Computed values

C (Fd-3m), Cd on C's site, charge -2, no free-carrier scattering, 1e20 defects/cm³ by r2SCAN + T-matrix and Boltzmann transport (remark: this method missed its lab check on dopants that give free carriers) => lattice thermal conductivity at 200 K 629 W/(m K), lattice thermal conductivity at 400 K 425 W/(m K), lattice thermal conductivity at 600 K 385 W/(m K)
Si + Ge system (two neutral atoms in free space), pair energy minus the sum of the isolated-atom energies, lowest state found by scalar-relativistic CCSD(T) (remark: not checked against measurements) => interaction energy (1.1 Å apart) 43.91 eV, interaction energy (1.2 Å apart) 28.73 eV, interaction energy (1.3 Å apart) 18.39 eV, interaction energy (1.4 Å apart) 11.21 eV, interaction energy (1.5 Å apart) 6.237 eV, interaction energy (1.6 Å apart) 2.859 eV